{"formula": "O-vacancy defect near the interface of an amorphous Al2O3 film on amorphous SiO2", "case": "1.7 Å from interface 1 in a-SiO2, coordinated by 2 Si", "xc": "HSE06", "remark": "one site in one model; not converged with the cell's size; this method missed its lab check", "transition level above valence band of amorphous Al2O3 (+2/0) [eV]": 2.71, "transition level below conduction band of amorphous Al2O3 (+2/0) [eV]": 2.73, "transition level above valence band of amorphous SiO2 (+2/0) [eV]": 3.23, "transition level below conduction band of amorphous SiO2 (+2/0) [eV]": 4.24}